| crystal | symmetry | case | theory | remark | result |
|---|---|---|---|---|---|
| (10-10) face of AlN whose topmost Al atoms each carry one OH and whose topmost N atoms each carry one H | - | band of the symmetric Si-C stretch of CH3 bonded to Si (one mode per cell) at the reacting site after the step O-H* + SiMe3(NMe2) → O-SiMe3* + HNMe2, A_cell = 0.9 nm² | DFT-PBEsol | not checked against measurements; the product may have lower forms; rough, from few k-points | absolute IR intensity A per cell (E ∥ surface, both directions summed) 24 km/mol |
| H-terminated Si0.5Ge0.5(100)-(2×1) with one H per dimer atom | - | reaction Si-H* + ZrCp(NMe2)3 → Si-Zr(C5H5)(NMe2)2* + HNMe2 (ligand exchange on a hydrogen-ended surface), lateral cell area of 1.22 nm² | r²SCAN+rVV10 | one random arrangement of the alloy | r(Zr-Si), bond formed, in the product geometry 2.85 angstrom |
| hexagonal La2O3 | P-3m1 | C on O's site, net spin 0 μB at charge +6 and 1 μB at charge +5, in a metastable form at charge +5 | DD-r²SCAN | it has rearranged away from the named sites; one charge is never the lowest (negative U); an unsure charge correction; one vibration describes it poorly; the host also self-traps holes; such barriers missed their lab check, and real ones can be far lower | nonradiative hole capture barrier in the Marcus approximation, charge state +5 before capture 1.10 eV |
| an extra O atom in amorphous TaC | - | in one cell, at the most stable site, with nearby atoms Ta 2.02, Ta 2.02, Ta 2.06 Å away, without zero-point energy | RPBE on rescaled r²SCAN geometries | not checked against measurements; a site's energy may be too low, if the glass itself settled; a most stable site has a host atom moved to another place, and a lower one may have been missed; a learned potential made the glass | incorporation energy per atom at the most stable site (triplet O2 gas reference) -3.29 eV |
| SiH(CH3)3* → Si(CH3)3* + H* on Ir(111) precovered with 7.8 Si/nm² | - | lateral cell area: 1.03 nm² | RPBE//rev-vdW-DF2 | - | saddle-point energy with respect to the gaseous reactant 0.58 eV |
| amorphous InGaZnO4 with a surface OH density of 6.9 nm⁻² | - | gain peak (mostly the Si-H stretch of SiH2 bonded to two O; the higher in wavenumber of 2 such) in the infrared difference spectrum (after less before, reacting groups only, field normal to the surface, 20 cm-1 line width) of the step O-H* + O-SiH2(NEt2)* → (O)2SiH2* + HNEt2 (earlier: SiH2(NEt2)2 binds at O-H and loses NEt2 as HNEt2), A_cell = 1.2 nm² | r²SCAN+rVV10 | such values missed their lab check in r2SCAN+rVV10; one small patch, and a learned potential made the glass; the product may have lower forms | harmonic frequency ω 2213 1/cm |
| monoclinic (P21/c) Hf0.5Zr0.5O2 with Sc on 3.12% of the cation sites and F on 1.56% of the anion sites | - | stress-free, one quasi-random Zr16Hf15ScO63F cell | r²SCAN+rVV10 | - | density (ρ) 7.799 g cm⁻³; effective polar optical phonon frequency 349 1/cm |
| Na:HfO2 in the antipolar Pbca phase, 6.25 cation% Na, with compensating V_O on 4.69% of O sites | - | stress-free, Hf30Na2O61 SQS supercell, one configuration | r²SCAN+rVV10 | - | effective coordination number around Na 5.3; mean interatomic distance from Na to its bonded neighbors 2.326 angstrom; effective coordination number around Hf 6.5; mean interatomic distance from Hf to its bonded neighbors 2.120 angstrom; effective coordination number around O 3.4; mean interatomic distance from O to its bonded neighbors 2.123 angstrom |
| Nb_3 on low-temperature (α) cristobalite SiO2(101), 4.9 F·nm⁻² | - | minimum-energy configuration found, non-reacted with the surface | r²SCAN+rVV10 | this method missed its lab check; a much lower form may have been missed; rests on an intact structure that is metastable against reacting with the surface; the flat form isn't level | energy per atom to break the cluster up completely into isolated adatoms on the surface 2.71 eV; ΔE for detaching one adatom to infinite separation on the surface 4.12 eV; formation energy per metal atom (reference: bulk metal) 3.61 eV; average binding energy per atom of the supported cluster, free-atom reference (positive = bound) 3.15 eV |
| O/H-Ge(111) (one H atop every surface Ge, 0.8 O per nm²) | - | A = 1.25 nm² per surface cell | HSE06//r²SCAN+rVV10 | r2SCAN+rVV10 missed its lab check on level shifts | valence band maximum of the slab's upper half relative to vacuum -4.76 eV; LUMO energy of the top half of the slab with respect to the vacuum level -3.60 eV |
| bilayer with ZrSe2 below and SnSSe above, AbC AcB stacking, SnSSe layered Se-Sn-S from the bottom | - | stacking sequence read from the bottom up, capital letters denote anions, lattice-matched by strain | rev-vdW-DF2 | not checked against measurements; sensitive to the choice of valence shells | interlayer separation measured between the facing planes of atoms 2.993 angstrom |
| reaction Rh(CH2CHCH2)* → Rh* + CH2CHCH2* on Al/Rh-terminated RhAl(110) precovered with 3.0 Cl per nm² | - | lateral cell area: 1.01 nm² | harmonic transition-state theory on r²SCAN+rVV10//rev-vdW-DF2 | the same calculation in rev-vdW-DF2 missed its lab check on clean surfaces' barriers; the layer rearranges into a higher form than its reference, and a lower one may exist; DFT didn't follow the whole path | log10 of the forward rate coefficient in s⁻¹ at 200 °C 1.5; log10 of the forward rate coefficient in s⁻¹ at 300 °C 3.5; log10 of the forward rate coefficient in s⁻¹ at 400 °C 4.9 |
| uncovered (111) face of CoSi2 with a terminal silicon–cobalt–silicon trilayer | - | Si atom (bonded to 3 H, and to Co and Si of the surface) of intact adsorbed SiH3, adsorbed at a surface density of 0.91 × 10¹⁴ per cm² | r²SCAN ΔSCF on r²SCAN+rVV10 geometries | not checked against measurements | EB(Si 2p3/2) + Φ(adsorbate-free surface) − EB(Si 2p3/2 of Si bonded to 4 H in gas-phase SiH4) -1.90 eV; initial-state Si 2p3/2 binding energy shift (vs. Si bound to 4 H in gaseous SiH4, work function of the adsorbate-free surface added) 1.61 eV; final-state (FS) term of the Si 2p3/2 CLS (ref. Si bound to 4 H in SiH4 gas, adsorbate-free surface WF added) -3.51 eV |
| cubic ordered Ga0.25Al0.75P | P-43m, No. 215 | Si_{i} center, ordered alloy | DFT (r2SCAN) | the spin is unsure; a lower state may be missing; the guest may have taken a host atom's site | N_unpaired (q = +4) 0.0 |
| amorphous InGaZnO_x (In/Ga/Zn molar ratio 3/1/1) | - | O atom (bonded to 1 In, 1 Ga and 1 Zn; 2.64 Å from the defect) at an O vacancy (charge 0; the missing O was bonded to 1 In and 2 Ga; nearest metals In at 1.5 Å, Ga at 1.6 Å, Ga at 2.4 Å, Zn at 2.7 Å and In at 3.4 Å) | LAK on r²SCAN geometries | such values missed their lab check; a learned potential made the glass; the sign means little, as η is near 1 | C_Q (e²qQ/h) of ¹⁷O -3.44 MHz |
| third transition state for cleavage of the Ta–O bond in the Ta2O5 cluster model TaO(OH)2-OTaO(OH)2 by HF2⁻ in aqueous solution | - | 3 further explicit waters, etchant at 1 mol/L, a path on which the metal first binds the new group; at this point: Ta-F forms | B3LYP-D4/C-PCM | - | Ta–O(leaving group) distance 1.963 angstrom; imaginary frequency magnitude 83 1/cm; interatomic distance r(Ta-F) for the developing bond 3.157 angstrom; angle θ between the incipient bond and the bond to the leaving group (LG) 72 degrees |
| Al2O3(0001) (α phase, hydroxylated, terminal OH: 5.1 nm⁻², bridging OH: 5.1 nm⁻²) | - | Hf atom (in C9H24HfN3; bonded to 3 N, and to O of the surface) of the adsorbed product of the step O-H* + Hf(NEtMe)4 → O-Hf(NEtMe)3* + HNEtMe, adsorbed at a surface density of 0.73 × 10¹⁴ per cm² | r²SCAN ΔSCF on r²SCAN+rVV10 geometries | its lab check passed, but had no case like this; its calibration, in a metal, may not carry over; the product may have lower forms; less sure for a transition metal in a compound | Hf 4f7/2 binding energy (referenced to the vacuum level of the adsorbate-free surface, calibrated to one measured line) 19.94 eV |
| GaN | - | (Mn_{Ga}–Si_{Ga}) defect complex, charge 0, spin 5/2, about Cs symmetry, nucleus: Mn with 4 N at 2.07 to 2.13 Å, part of the defect and with the most spin | hybrid DFT (HSE06) | not checked against measurements | ⁵⁵Mn quadrupole coupling constant CQ 19.1 MHz; electric field gradient asymmetry parameter 0.08 |
| wurtzite ZnO | P63mc | As on O's site, net spin 1 μB at charge 0 and 0 μB at charge -1 | r²SCAN + one-dimensional multiphonon theory with HSE06 coupling | from an extrapolated curve; other routes probably dominate; such values missed their lab check badly, and real capture can be far faster | direct multiphonon hole capture cross-section at 300 K, charge state -1 4.6e-16 cm² |
| gas-phase dissociation Cu(nacnac)(N2)⁺ → Cu(N2)⁺ + nacnac | - | nacnac: N,N'-dimethyl-2,4-pentanediiminato | ωB97M-V//ωB97X-D3(BJ) | not checked against measurements | E_diss at 0 K 4.18 eV |
| hexagonal SiC | P63mc, No. 186 | struck C lattice atom, 4H, one of the inequivalent sites, 4 bonds to Si, 192-atom cell, T = 0 K, recoil ~3° off [0001], 68° off the vector to a bonded neighbor, impact parameter b = 0.2 Å for Si lying 3.1 Å ahead, E_PKA = 97.2 eV, single run | RPBE on r²SCAN geometries | not checked against measurements | E_stored (relaxed defect configuration) 16.75 eV |
| amorphous InGaZnO_x (In/Ga/Zn molar ratio 2/1/1) | - | Zn atom (bonded to 4 O; 3.44 Å from the defect) at an O vacancy with one H 3.1 Å away (charge -1; as H on metal; the missing O was bonded to 1 Ga and 2 Zn; the metals nearest to the vacant site are Zn at 1.6 Å, Ga at 1.6 Å, Zn at 2.2 Å, Zn at 2.6 Å and In at 3.3 Å) | DFT (r2SCAN) | such values missed their lab check; a learned potential made the glass; the structure isn't a minimum in HSE06; it may ionize in a larger cell; metals trap two of the electrons, and in HSE06 such forms are almost never as stable as charge +1 | nuclear quadrupole coupling constant C_Q of ⁶⁷Zn -10.4 MHz; quadrupolar asymmetry parameter ηQ 0.15 |
| ZrB2 | P6/mmm | C migration by the interstitial mechanism, on the way C takes a site of B and pushes that atom out, in the fastest direction, within the (001) plane, under 1 bar each of CH4 and H2, as if the solution stayed dilute and no compound formed | r²SCAN+rVV10 + harmonic transition-state theory on rescaled r²SCAN geometries and vibrations | not checked against measurements | base-10 logarithm of the permeability in atoms per meter per second at 100 °C -62.4; base-10 logarithm of the permeability in atoms per meter per second at 400 °C -22.1; base-10 logarithm of the permeability in atoms per meter per second at 800 °C -3.1 |
| cleavage of HCHO* into HCO* and H* on the (0001) face of ruthenium predosed with 3.1 Me-amd per square nanometre | - | 1.59 nm² cell, Me-amd: N,N'-dimethylacetamidinate | RPBE//rev-vdW-DF2 | the clean surface's cell may differ in width | transition-state energy relative to that on the clean surface, both referenced to the gas phase 0.51 eV |
| cyclo[C(O)CCH2CH2CHCCH2CH2](ads) + O(ads) → cyclo[C(O)CCHCH2CHCCH2CH2](ads) + OH(ads) on Pt(111) | - | - | optB88-vdW//rev-vdW-DF2 | not checked against measurements | ΔEr (each adsorbed species calculated separately) -0.42 eV |
| the reaction Ni(CH3N(CH3)CH2CHN(CH3)CH3)Cl2* → NiCl2* + CH3N(CH3)CH2CHN(CH3)CH3* on Al-terminated NiAl(100) | - | - | harmonic transition-state theory on r²SCAN+rVV10//rev-vdW-DF2 | the same calculation in rev-vdW-DF2 missed its lab check on barriers; the saddle has no imaginary mode on a rigid slab; an earlier saddle may be higher | log10 of the forward rate coefficient in s⁻¹ at 200 °C 10.3; log10 of the forward rate coefficient in s⁻¹ at 300 °C 10.8; log10 of the forward rate coefficient in s⁻¹ at 400 °C 11.1; 300 °C reverse rate constant per site at unit coverages, log10(k/s⁻¹) 8.2 |
| reaction HfCpNCl2* → HfCpNCl* + Cl* on Hf/N-terminated HfN(100) | - | - | harmonic transition-state theory on optB88-vdW//rev-vdW-DF2 | the same calculation in rev-vdW-DF2 missed its lab check on barriers | log10 of the forward rate coefficient in s⁻¹ at 200 °C 11.5; log10 of the forward rate coefficient in s⁻¹ at 300 °C 11.7; log10 of the forward rate coefficient in s⁻¹ at 400 °C 11.8; 300 °C reverse rate constant per site at unit coverages, log10(k/s⁻¹) 8.9 |
| HF2⁻/NH4⁺-driven aqueous cleavage of the Si-O bond in the SiO_xN_y model cluster Si(NH2)(OH)2-OSiH3 | - | explicit solvation by 3 extra waters, 1 molar etchant in preassociated form, associative channel | ωB97M-V/C-PCM//B3LYP-D4 | this method missed its lab check | ΔG(separated reactants → product complex) at 25 °C -13.5 kJ mol⁻¹ |
| sublimation 1/2 In2(C12H26N2O2)2(Me)2(s) → InC13H29N2O2(g) (C12H26N2O2 has SMILES CN(C)CCN(CC(C)(C)[O-])CC(C)(C)[O-]) | - | molecular crystal, SG P21/c, 2 f.u./primitive cell, hypothetical packing modeled on the Al analog | rev-vdW-DF2 | this method missed its lab check on differences between like compounds; this functional's sublimation energies depend on the pseudopotentials | electronic sublimation energy (no vibrational corrections) 149.4 kJ mol⁻¹; approximate solid-to-gas enthalpy change at 298 K (static energy change − 2RT) 144.4 kJ mol⁻¹ |
| reaction Mo(cyclo[C(CH2)CHCHCHCHCH])(PhMe)* → Mo(PhMe)* + cyclo[C(CH2)CHCHCHCHCH]* on Mo(110) precovered with 9.1 O per nm² | - | lateral cell area: 1.75 nm² | rev-vdW-DF2 | this method missed its lab check on clean surfaces' barriers; the saddle has no imaginary mode on a rigid slab; the saddle is mainly another motion than the bond's breaking | barrier height from the adsorbed reactant to the transition state 0.39 eV; reverse activation energy relative to the separately adsorbed products 1.25 eV |
| orthorhombic ZrSi2 | Cmcm, No. 63 | Ge_{Zr} center | RPBE on r²SCAN geometries | not checked against measurements | heat of solution of germanium (references: bulk Ge and bulk Zr) 4.14 eV |
| hexagonal AlV2C | P63/mmc, No. 194 | migration of the Zn interstitial | RPBE on r²SCAN geometries | not checked against measurements | migration energy in the (001) plane 0.38 eV; Em (3D), upper bound 6.47 eV; formation energy of the highest transition state for Zn migration, referenced to bulk Zn 3.16 eV |